compound & symmetry & system & functional & remark & result \\
\hline
CuIn4 & P4/nbm & (001) surface, 11.5 Å film & HSEsol & doubtful: it includes the strain energy of another functional's geometry & surface energy γ 0.55 J m-2 \\
Zr3TiN4 & I4/mmm & Hf substituting for Zr (site 1 of 2), 8.33% Hf & r²SCAN & - & lattice parameter a 4.514 Å; lattice constant c 9.013 Å; mean dopant-site bond length (CN = 6) 2.226 Å; relative variation of the volume per atom -0.239 % \\
Ge1 Ti3 & Pm$\bar{3}$n, #223 & - & r2SCAN+rVV10+SOC & - & electronic density of states near the Fermi level (within about 0.4 eV) 1.322 states/eV per atom \\
Ag3 Cu1 La2 & Pmm2, #25 & - & BLYP & - & electronic density of states near the Fermi level (within about 0.4 eV) 0.762 states/eV per atom \\
orthorhombic antiperovskite Sr$_{3}$SiO & - & (001)-oriented surface, t$_{film}$ = 14.1 Å & mBEEF & - & CBM depth below vacuum 1.65 eV \\
Ge1 Nb2 Ti1 & Cmcm, #63 & - & PET-MAD-S 1.6 (machine-learned potential) & - & formation energy per atom -0.28 eV/atom \\
La1 Mg4 Sr1 & F$\bar{4}$3m, #216 & neutral interstitial magnesium ($\mathrm{Mg_{i}}$), 24-atom cell, chemical potentials of the pure elements & r2SCAN+D3(BJ)-ATM & - & defect formation energy 2.06 eV \\
ordered AgInS$_{1.5}$Se$_{0.5}$ & C2, #5 & cadmium atom occupying an indium lattice site (CdIn), sublattice concentration 1/12 & r²SCAN & - & lattice parameter a 12.92 Å; cell parameter along the b axis 5.895 Å; lattice constant c 5.999 Å; mean dopant-site bond length (CN = 4) 2.558 Å; relative variation of the volume per atom -0.250 % \\
ordered SnS$_{1.5}$Te$_{0.5}$ & P1, #1 & neutral sulfur vacancy (VS) (site 2 of 6), 24-atom simulation cell & HSEsol & - & electronic density of states near the Fermi level (within about 0.4 eV) 0.100 states/eV per atom \\
ordered ScSBr$_{0.5}$I$_{0.5}$ & Pmm2, #25 & selenium atom occupying a bromine lattice site (SeBr), sublattice concentration 1/4 & r2SCAN+D3(BJ) & - & cell spin magnetic moment 1 Bohr magnetons; maximum site-projected spin moment 0.606 Bohr magnetons \\
Cu2 Fe1 Sc8 & C2/m, #12 & neutral antisite iron on the copper sublattice (FeCu), 33-atom cell, chemical potentials of the pure elements & r²SCAN & - & defect formation energy 1.28 eV \\
Fe2AlB2 & P4/mbm & (100) surface, 8.3 Å film & GGA-PBEsol & - & electronic density of states near the Fermi level (within about 0.2 eV) 0.644 states/eV per atom; spin polarization near the Fermi level -10.72 %; maximum site-projected spin moment 1.003 Bohr magnetons \\